Computed values

* La2Ni4IrGe3 [P-4m2]: r2SCAN Fermi-level DOS projected onto La 5d orbitals (per eV per La atom) 0.58, Fermi-level DOS projected onto La 4f orbitals (per eV per La atom) 0.082, Fermi-level DOS projected onto Ni 3d orbitals (per eV per Ni atom) 0.87, Fermi-level DOS projected onto Ir 5d orbitals (per eV per Ir atom) 1.42, Fermi-level DOS projected onto Ge 4s orbitals (per eV per Ge atom) 0.050, Fermi-level DOS projected onto Ge 4p orbitals (per eV per Ge atom) 0.43
* BaCuAgSb$_{2}$ [No. 129]: r2SCAN+rVV10 Fermi-level DOS projected onto Ba 5d orbitals (per eV per Ba atom) 0.19, Fermi-level DOS projected onto Cu 3d orbitals (per eV per Cu atom) 0.17, Fermi-level DOS projected onto Ag 4d orbitals (per eV per Ag atom) 0.097, Fermi-level DOS projected onto Sb 5s orbitals (per eV per Sb atom) 0.030, Fermi-level DOS projected onto Sb 5p orbitals (per eV per Sb atom) 0.55
* CaY5S6 [C2/m]: r2SCAN Fermi-level DOS projected onto Ca 3d orbitals (per eV per Ca atom) 0.24, Fermi-level DOS projected onto Y 4d orbitals (per eV per Y atom) 0.71, Fermi-level DOS projected onto S 3p orbitals (per eV per S atom) 0.064
* Ca$_{3}$Rh$_{9}$Sn$_{3}$Si$_{2}$ [No. 189]: r2SCAN Fermi-level DOS projected onto Ca 3d orbitals (per eV per Ca atom) 0.12, Fermi-level DOS projected onto Rh 4d orbitals (per eV per Rh atom) 0.46, Fermi-level DOS projected onto Sn 5s orbitals (per eV per Sn atom) 0.015, Fermi-level DOS projected onto Sn 5p orbitals (per eV per Sn atom) 0.24, Fermi-level DOS projected onto Si 3p orbitals (per eV per Si atom) 0.12
* NaAg$_{2}$PtBr$_{8}$ [No. 10]: r2SCAN+rVV10 Fermi-level DOS projected onto Ag 4d orbitals (per eV per Ag atom) 0.62, Fermi-level DOS projected onto Pt 5d orbitals (per eV per Pt atom) 0.071, Fermi-level DOS projected onto Br 4p orbitals (per eV per Br atom) 0.38
* Sr2MnPt4Ge3 [P-4m2]: r2SCAN Fermi-level DOS projected onto Sr 4d orbitals (per eV per Sr atom) 0.37, Fermi-level DOS projected onto Mn 3d orbitals (per eV per Mn atom) 0.17, Fermi-level DOS projected onto Pt 5d orbitals (per eV per Pt atom) 0.29, Fermi-level DOS projected onto Ge 4s orbitals (per eV per Ge atom) 0.038, Fermi-level DOS projected onto Ge 4p orbitals (per eV per Ge atom) 0.51
* La$_{5}$Mg$_{4}$Cu [No. 123]: r2SCAN Fermi-level DOS projected onto La 5d orbitals (per eV per La atom) 1.37, Fermi-level DOS projected onto La 4f orbitals (per eV per La atom) 0.12, Fermi-level DOS projected onto Cu 3d orbitals (per eV per Cu atom) 0.20
* AsTeSe3 [P21/m]: r2SCAN+rVV10 Fermi-level DOS projected onto As 4s orbitals (per eV per As atom) 0.019, Fermi-level DOS projected onto As 4p orbitals (per eV per As atom) 0.090, Fermi-level DOS projected onto Te 5s orbitals (per eV per Te atom) 0.005, Fermi-level DOS projected onto Te 5p orbitals (per eV per Te atom) 0.38, Fermi-level DOS projected onto Se 4p orbitals (per eV per Se atom) 0.16
* HfPt$_{6}$Sb [No. 123]: r2SCAN Fermi-level DOS projected onto Hf 5d orbitals (per eV per Hf atom) 0.31, Fermi-level DOS projected onto Pt 5d orbitals (per eV per Pt atom) 0.32, Fermi-level DOS projected onto Sb 5s orbitals (per eV per Sb atom) 0.031, Fermi-level DOS projected onto Sb 5p orbitals (per eV per Sb atom) 0.85
* VPd$_{5}$Cu$_{2}$ [No. 139]: r2SCAN Fermi-level DOS projected onto V 3d orbitals (per eV per V atom) 2.08, Fermi-level DOS projected onto Pd 4d orbitals (per eV per Pd atom) 0.35, Fermi-level DOS projected onto Cu 3d orbitals (per eV per Cu atom) 0.17
* ScZrPd$_{2}$ [No. 225]: r2SCAN Fermi-level DOS projected onto Sc 3d orbitals (per eV per Sc atom) 0.79, Fermi-level DOS projected onto Zr 4d orbitals (per eV per Zr atom) 1.33, Fermi-level DOS projected onto Pd 4d orbitals (per eV per Pd atom) 0.25
* Pt$_{2}$SnTe$_{3}$ [No. 164]: r2SCAN+rVV10 Fermi-level DOS projected onto Pt 5d orbitals (per eV per Pt atom) 0.24, Fermi-level DOS projected onto Sn 5s orbitals (per eV per Sn atom) 0.034, Fermi-level DOS projected onto Sn 5p orbitals (per eV per Sn atom) 0.79, Fermi-level DOS projected onto Te 5s orbitals (per eV per Te atom) 0.032, Fermi-level DOS projected onto Te 5p orbitals (per eV per Te atom) 0.29